[r2SCAN+rVV10] SrPd2 (100)/RbLaS2 (10-14) junction: shortest interfacial contact distance = 2.34 Å, interface dipole Δ = 1.26 eV
[r2SCAN+rVV10] Ba2Nb5O9 (001)/cubic CdSe (110) junction: shortest interfacial contact distance = 3.19 Å, interface dipole Δ = -2.09 eV
[r2SCAN+rVV10] Pt (111)/AlF3 (01-12) junction, fit 4: shortest interfacial contact distance = 2.36 Å, interface dipole Δ = 0.297 eV
[r2SCAN+rVV10] Fm-3m Ir(110) on Ia-3 Dy2O3(110): shortest interfacial contact distance = 2.03 Å, interface dipole Δ = 2.76 eV
[r2SCAN+rVV10] Ti5Se4 (110)/monoclinic ZrO2 (11-1) junction: shortest interfacial contact distance = 1.89 Å, interface dipole Δ = 0.0461 eV
[r2SCAN+rVV10] P-4m2 Ga2AsP(100) [zincblende (110)] on Fd-3m Ge(100), fit 4: shortest interfacial contact distance = 2.32 Å, interface dipole Δ = -0.0152 eV
[r2SCAN+rVV10] LaMg (100)/Na2O (111) junction: shortest interfacial contact distance = 2.08 Å, interface dipole Δ = 1.05 eV
[r2SCAN+rVV10] LiCoO2 (10-14)/cubic C (100) junction: shortest interfacial contact distance = 1.40 Å
[r2SCAN+rVV10] I4/mmm TiAl3(101) on P212121 ZnO2H2(001): shortest interfacial contact distance = 1.86 Å, interface dipole Δ = -0.0164 eV
[r2SCAN+rVV10] Ti2AlC (0001)/BaSb2O6 (10-11) junction: shortest interfacial contact distance = 1.97 Å, interface dipole Δ = 0.396 eV
[r2SCAN+rVV10] Nb (110)/CaCN2 (01-12) junction: shortest interfacial contact distance = 2.23 Å, interface dipole Δ = 2.77 eV
[r2SCAN+rVV10] Cu (100)/CaO (100) junction: shortest interfacial contact distance = 2.16 Å, interface dipole Δ = 2.18 eV
[r2SCAN+rVV10] ErAs (100)/SnO2 (110) junction: shortest interfacial contact distance = 2.21 Å, interface dipole Δ = -1.86 eV
[r2SCAN+rVV10] P63/mmc NbSe2(0001) on Ia-3 Mg3P2(110): shortest interfacial contact distance = 2.33 Å, interface dipole Δ = 1.27 eV
[r2SCAN+rVV10] tetragonal MoO2 (101)/SnO2 (101) junction: shortest interfacial contact distance = 2.04 Å, interface dipole Δ = -2.10 eV
[r2SCAN+rVV10] Fm-3m VH2(110) on P63/mmc AgAlO2(10-10): shortest interfacial contact distance = 1.91 Å, interface dipole Δ = -0.798 eV